HSE06+BSE predicts that tetragonal CsAlF4 (caesium tetrafluoroaluminate) (P4/mmm, #123) has an exciton binding energy (lowest direct state) of 1.406 eV, a photon energy of the first optically allowed exciton resonance of 8.457 eV and a 589 nm refractive index with excitonic contributions included of 1.541.

SevenNet-0 (machine-learned potential) gives trigonal VTa5 (P-3m1, #164) an elastic stiffness constant C44 of 18.12 GPa, an isotropic Poisson ratio (VRH) of 0.455, a polycrystalline P-wave velocity of 3.703 km s⁻¹, a speed of sound (shear waves, polycrystal) of 1.068 km s⁻¹ and a Θ_D (elastic) of 139.5 K.

GGA-PBEsol predicts that hexagonal GaRbPH (P63mc, #186) has a softest optical mode frequency at q = 0 (negative if unstable) of 59.18 1/cm, an orientationally averaged electronic relative permittivity ε_r,∞ of 6.600, a long-wavelength index of refraction (isotropic average) of 2.569 and a double refraction (n_e − n_o) of -0.532.

r²SCAN+D3(BJ) gives monoclinic Hf2GeS4Se2 (Cm, #8) a min. S–1NN distance of 2.272 Å.